First-principles data

Q: What does HSE06@PBE give for rhombohedral ordered Si₀.₅Ge₂.₅N₄ (R-3m)?
A: The calculated electronic band gap is 3.4 eV.

Task: estimate the DFT-PBEsol result for MoFeB2 (Pmc21) (-2% biaxial strain in the (100) plane).
Answer: mean density of states in a window of roughly ±0.2 eV centred on EF 0.607 states/eV per atom, spin polarization ratio near the Fermi energy -38.15 %, maximum site-projected spin moment 1.375 μB, strain-induced change in total energy 13.92 meV atom⁻¹ and half-trace of the in-plane stress tensor (compression negative) -12.22 GPa